Simulation summary

Task: estimate the MACE-MPA-0 (machine-learned potential) result for tetragonal Al$_{4}$CoRh [P4/mmm].
Answer: incompressibility 133 GPa

Q: What does PET-OMAD-S+D3(BJ) (machine-learned potential) give for cubic KCsTe [F$\bar{4}$3m]?
A: The incompressibility is 14 GPa.

Q: What does PET-MAD-S 1.6 (machine-learned potential) give for Ru3Ga4 [C2/m]?
A: The incompressibility is 119 GPa.

Task: estimate the PET-OMAD-S (machine-learned potential) result for monoclinic NbTiN$_{2}$ [C2/m].
Answer: incompressibility 277 GPa

Task: estimate the SevenNet-0 (machine-learned potential) result for trigonal Mg$_{3}$SSe$_{2}$ [P3m1].
Answer: incompressibility 48 GPa

Task: estimate the DFT-LDA result for tetrataenite (FeNi).
Answer: incompressibility 246 GPa

Q: What does PET-OMAD-S (machine-learned potential) give for W3Mo5N8 [P-3m1]?
A: The incompressibility is 355 GPa.

Task: estimate the DFT (PBEsol) result for tetragonal SnHfSr$_{2}$O$_{6}$ [P4/mmm].
Answer: incompressibility 167 GPa